Calculated properties

Within r2SCAN, an O atom (bonded to 1 In, 1 Ga and 2 Zn; 2.81 Å from the defect) at interstitial H (charge -1; as H on metal; nearest metals In at 1.8 Å, Zn at 1.9 Å, Zn at 2.5 Å, Zn at 3.0 Å and Zn at 3.0 Å) in In-Ga-Zn oxide (amorphous, 1:3:6 metal atomic ratio) (remark: not checked against measurements; a learned potential made the glass; usually not the lowest form at this charge; without the cell's charged background, about 0.2 eV higher per unit of positive charge; with the core hole its sign may differ) is found to have an initial-state O 1s core-level shift (CLS) from the mean O binding energy in the defect-free film of -0.43 eV and an initial-state chemical shift of the O 1s XPS binding energy from the same atom's defect-free value of -0.34 eV.
Within DD-PBE0 on HSE06 geometries, F_{O}–Mg_{Al} in alpha-Al₂O₃ (charge -1, spin 1/2, about C1 symmetry, nucleus: Al with 5 O at 1.83 to 2.00 Å, 2.69 Å from the atom with the most spin) (remark: this charge is never the stable one; the isotropic part lacks core polarization) is found to have an isotropic hyperfine parameter a for ²⁷Al of 203 MHz and a ²⁷Al anisotropic hyperfine constant b (A∥ = a + 2b) of 10.7 MHz.
Within HSE06 ΔSCF on r²SCAN geometries, amorphous Ga-Zn oxide (Ga:Zn = 1:2) (defect-free) (remark: such values missed their lab check; a learned potential made the glass) is found to have a change in the mean binding-energy difference O 1s minus Ga 2p relative to crystalline β-Ga₂O₃, mean over 7 quenched samples of -0.13 eV, a mean O 1s minus Ga 2p BE difference, change relative to crystalline β-Ga₂O₃ (min over 7 quenched samples) of -0.23 eV, a change in the average core-level binding-energy difference O 1s minus Ga 2p from crystalline β-Ga₂O₃, maximum among 7 quenched samples of -0.04 eV, a spread (1 SD) of the change in the mean O 1s − Ga 2p core-level binding energy separation among 7 quenched structures of 0.07 eV, a change in the average core-level binding-energy difference O 1s minus Zn 2p from crystalline ZnO, average of 7 quenched samples of -0.22 eV and a change in the mean O 1s − Zn 2p binding-energy difference relative to crystalline ZnO, lowest of 7 quenched samples of -0.34 eV.
gas-phase ligand exchange between RuCl₄ and Si₂H₆ to form RuHCl₃ and SiH₃SiH₂Cl was studied in transition-state theory with Eckart tunneling on PBE0-D3(BJ)//ωB97X-D3(BJ) (ωB97X-V for some structures) (remark: not checked against measurements; a ground state's spin is unsure; a lower saddle may exist), where its log₁₀[k_∞(100 °C)/(cm³ molec⁻¹ s⁻¹)] equals -20.5, its log₁₀[k_∞(200 °C)/(cm³ molec⁻¹ s⁻¹)] equals -19.1, its log₁₀[k_∞(300 °C)/(cm³ molec⁻¹ s⁻¹)] equals -18.2 and its log₁₀[k_∞(400 °C)/(cm³ molec⁻¹ s⁻¹)] equals -17.5.
Within HISS, Mg_{Ga}–Va_{Ga} in wurtzite GaN (space group P6₃mc) (spin magnetic moments of 3 and 2 μB in charge states -1 and -2, respectively) (remark: the spin is unsure; the pair isn't bound at some charges; such values missed their lab check) is found to have an E_rel (q = -1, from the q = -2 geometry) of 0.68 eV, a Huang-Rhys parameter for charge state -1, from the relaxed geometry of charge state -2 of 16, an effective vibrational energy ħΩ of the charge -1 state along the -1/-2 configuration coordinate of 37 meV, an E_rel (q = -2, from the q = -1 geometry) of 0.72 eV, a Huang-Rhys parameter for charge state -2, from the relaxed geometry of charge state -1 of 16 and an effective vibrational energy ħΩ of the charge -2 state along the -1/-2 configuration coordinate of 39 meV.
Within HSE06, interstitial oxygen near the interfaces of SiO₂ on the polar basal faces of 4H-SiC (interface 2, 4H-SiC(000-1) (C face) against a-SiO₂, site 3.9 Å into the SiO₂, nearest neighbours 2 Si for charge 0 and 2 Si for charge -2) (remark: one site in one model; includes a wider rearrangement of the stack; its rebonding leaves an atom further out short of a bond; the defect moves or rebonds away from this site; not converged with the cell's size; its depth differs with its charge; this method missed its lab check; includes rebonding) is found to have an optical charge-transition level from charge -1 to -2, relative to the 4H-SiC VBM of 2.68 eV, an E_relax after vertical transition (-1 → -2) of 2.22 eV and a mass-weighted structural difference between the equilibrium geometries in charge states -1 and -2 of 11.6 amu^½ Å.
an Ni atom inserted into amorphous HfSiO₄ (most stable site in each amorphous cell, cell-averaged) was studied in r2SCAN (remark: not checked against measurements; a learned potential made the glass), where its ε(+1/+2) − E_v equals 2.16 eV, its ε(0/+1) − E_v equals 3.24 eV and its acceptor ionization energy (-1/0) equals 4.18 eV.
Within ωB97M-V/SMD//B3LYP-D4, the breaking of the Ge-O bond in a cluster model of GeO, Ge(OH)-OGeOH, by aqueous H₂O₂ along a pathway that preserves the latter's O-O bond (with 3 extra explicit water molecules and 1 M etchant, via an associative route) (remark: this method missed its lab check) is found to have a gas-phase electronic component of the free-energy barrier at 25 °C of 79.9 kJ mol⁻¹, a continuum solvation component of the Gibbs free energy barrier at 25 °C of -27.3 kJ mol⁻¹, a ΔZPE‡ at 25 °C of -18.0 kJ mol⁻¹, a thermal enthalpy correction to ΔG‡ (excluding ZPE) at 25 °C of -2.9 kJ mol⁻¹ and a −TΔS‡ at 25 °C of 5.0 kJ mol⁻¹.
Within LDA, monoclinic (P21/c) ZrO2 with Nd on 6.25% of the cation sites and compensating vacancies on 1.56% of the O sites (clamped to the polar phase's (111) plane at 0% biaxial strain, in its own lowest orientation, one quasi-random Zr30Nd2O63 cell) (remark: not checked against measurements) is found to have an energy relative to the polar orthorhombic Pca2_1 film of 59.1 meV per formula unit.
Within r²SCAN+rVV10//rev-vdW-DF2, the reaction Ru(acac)2(CO)2* → Ru(CH3C(O)CHC(CH2)O)(acac)(CO)2* + H* on Ru(10-15) precovered with 1.2 acac per nm² (1.69 nm² cell, acac: acetylacetonate) (remark: the same calculation in rev-vdW-DF2 missed its lab check on clean surfaces' barriers) is found to have a forward activation barrier from the adsorbed reactant of 0.18 eV.
the gas-phase dissociative electron attachment e⁻ + Sc(NH2)(OiPr)2 → Sc(NH2)(OiPr)⁻ + OiPr was studied in B2GP-PLYP-D3(BJ)//ωB97X-D3(BJ) (remark: not checked against measurements), where its 0 K thermochemical limit for the reaction equals 4.53 eV.
Within r²SCAN+rVV10, the band of the Si-O stretch of OH bonded to Si (mixed with the bend of CH bonded to two C and Hf; the lower in wavenumber of 2 such; 2 modes per cell) at the reacting site after the step O-H* + HfCp(NMe2)3 → O-Hf(C5H5)(NMe2)2* + HNMe2 on α-cristobalite SiO₂(101) with a single-silanol density of 4.9 nm⁻² (1.6 nm² per periodic cell) (remark: such values missed their lab check in r2SCAN+rVV10; the product may have lower forms) is found to have a lower end of the band's harmonic frequency range of 906 cm^-1, a max. harmonic freq. in the band of 920 cm^-1, a harmonic vibrational frequency for an electric field normal to the surface of 920 cm^-1 and an infrared absorption wavenumber (harmonic approx., in-plane field) of 907 cm^-1.